Calculated properties

We ran r2SCAN on epsilon-FeSi [P213] (+1.6% biaxial strain in the (001) plane) and found that its minimum optical phonon frequency ω_min at the Γ point (imaginary modes negative) is 221.2 cm⁻¹.